According to PBEsol on HSE06 geometries, a Si dangling bond (backed by three Si, a centre of the Pb family) (charge -1; 0.7 Å into the Si from the interface; nearest its centre are Si at 0.0 Å, Si at 2.3 Å and Si at 2.3 Å) in a stack of SiO2 on Si(001) (model 3) (remark: atoms' shifts narrowly missed their lab check; one small model of the interface) has a defect-induced initial-state Si 2p binding-energy shift averaged over 3 atoms 4.1 Å from the defect center (lower-valued of 2 site types at that distance) of -0.40 eV, a change in Si 2p binding energy on introducing the defect (initial-state model, single atom, higher in value of 2 kinds of site 4.1 Å from the defect centre) of -0.36 eV and an initial-state O 1s XPS shift produced by the defect at a single atomic site 4.2 Å from its center of -0.36 eV.